Calculated properties

- PRu₂ (space group Pnma): r2SCAN meta-GGA electrons per atom (filled shells, Ru 4d) 7.2, band centre from the Fermi level (filled shells, Ru 4d) -3.10 eV, electrons per atom (filled shells, P 3p) 3.3, band centre from the Fermi level (filled shells, P 3p) -5.91 eV
- P₁₃Re₆ (space group R3̄): r2SCAN meta-GGA electrons per atom (filled shells, Re 5d) 6.1, band centre from the Fermi level (filled shells, Re 5d) -3.03 eV, electrons per atom (filled shells, P 3p) 3.4, band centre from the Fermi level (filled shells, P 3p) -4.10 eV
- CoRhScZr (space group F4̄3m): r2SCAN meta-GGA electrons per atom (filled shells, Sc 3d) 1.8, band centre from the Fermi level (filled shells, Sc 3d) -2.38 eV, electrons per atom (filled shells, Zr 4d) 3.1, band centre from the Fermi level (filled shells, Zr 4d) -2.57 eV, electrons per atom (filled shells, Co 3d) 7.8, band centre from the Fermi level (filled shells, Co 3d) -2.23 eV
- GaI₇Te (space group Pc): r²SCAN+rVV10 electrons per atom (filled shells, I 5p) 5.2, band centre from the valence band top (filled shells, I 5p) -1.48 eV
- C8H20N2O10 (space group P21/c): r²SCAN+rVV10 electrons per atom (filled shells, C 2p) 2.4, band centre from the valence band top (filled shells, C 2p) -5.19 eV, electrons per atom (filled shells, H 1s) 0.6, band centre from the valence band top (filled shells, H 1s) -5.96 eV, electrons per atom (filled shells, O 2p) 4.7, band centre from the valence band top (filled shells, O 2p) -3.28 eV
- FeSbO4 (space group I-4m2): r²SCAN+U electrons per atom (filled shells, O 2p) 5.1, band centre from the valence band top (filled shells, O 2p) -2.43 eV
- MgSc₅Zn₃ (space group P6₃/mcm): r2SCAN meta-GGA electrons per atom (filled shells, Sc 3d) 2.1, band centre from the Fermi level (filled shells, Sc 3d) -1.05 eV, electrons per atom (filled shells, Zn 3d) 9.9, band centre from the Fermi level (filled shells, Zn 3d) -6.92 eV
- BaBi₂Cu (space group Cmcm): r²SCAN+rVV10 electrons per atom (filled shells, Ba 5p) 6.0, band centre from the Fermi level (filled shells, Ba 5p) -14.03 eV, electrons per atom (filled shells, Cu 3d) 9.8, band centre from the Fermi level (filled shells, Cu 3d) -3.00 eV, electrons per atom (filled shells, Bi 6s) 1.8, band centre from the Fermi level (filled shells, Bi 6s) -10.98 eV
- CsKSSe₂Sn (space group C2/m): r²SCAN+rVV10 electrons per atom (filled shells, Sn 5p) 2.1, electrons per atom (filled shells, Se 4p) 4.9, band centre from the valence band top (filled shells, Se 4p) -0.94 eV, electrons per atom (filled shells, S 3p) 4.8, band centre from the valence band top (filled shells, S 3p) -2.18 eV
- ScCm2NbO7 (space group Imma): r2SCAN meta-GGA electrons per atom (filled shells, Nb 4d) 2.5, band centre from the valence band top (filled shells, Nb 4d) -4.79 eV, electrons per atom (filled shells, O 2p) 4.9, band centre from the valence band top (filled shells, O 2p) -3.05 eV
- CFe₂RuSc (space group P4/mmm): r2SCAN meta-GGA electrons per atom (filled shells, C 2p) 3.5, band centre from the Fermi level (filled shells, C 2p) -5.30 eV
- Ra2FeTaO6 (space group Fm-3m): r²SCAN+U electrons per atom (filled shells, Fe 3d) 5.6, band centre from the valence band top (filled shells, Fe 3d) -5.80 eV, electrons per atom (filled shells, Ta 5d) 2.4, band centre from the valence band top (filled shells, Ta 5d) -3.21 eV, electrons per atom (filled shells, O 2p) 5.2, band centre from the valence band top (filled shells, O 2p) -1.85 eV
- MnTe₈Ti₄ (space group C2/m): r²SCAN+rVV10 electrons per atom (filled shells, Mn 3d) 5.5, band centre from the Fermi level (filled shells, Mn 3d) -3.50 eV, electrons per atom (filled shells, Ti 3d) 2.8, band centre from the Fermi level (filled shells, Ti 3d) -2.28 eV, electrons per atom (filled shells, Te 5s) 1.8, band centre from the Fermi level (filled shells, Te 5s) -11.47 eV
- Cs₂F₆KRu (space group Fm3̄m): r2SCAN meta-GGA electrons per atom (filled shells, Cs 5p) 5.9, band centre from the valence band top (filled shells, Cs 5p) -8.41 eV, electrons per atom (filled shells, K 3p) 6.0, band centre from the valence band top (filled shells, K 3p) -13.31 eV, electrons per atom (filled shells, Ru 4d) 6.0, band centre from the valence band top (filled shells, Ru 4d) -2.30 eV
- Li2BaCl4 (space group I-42d): r²SCAN+rVV10 electrons per atom (filled shells, Ba 5p) 6.0, band centre from the valence band top (filled shells, Ba 5p) -10.30 eV, electrons per atom (filled shells, Cl 3p) 5.8, band centre from the valence band top (filled shells, Cl 3p) -1.09 eV
- C5H5CdIN6O (space group P21/c): r²SCAN+rVV10 electrons per atom (filled shells, N 2p) 3.3, band centre from the valence band top (filled shells, N 2p) -4.22 eV, electrons per atom (filled shells, H 1s) 0.5, band centre from the valence band top (filled shells, H 1s) -6.42 eV, electrons per atom (filled shells, I 5p) 5.6, band centre from the valence band top (filled shells, I 5p) -0.29 eV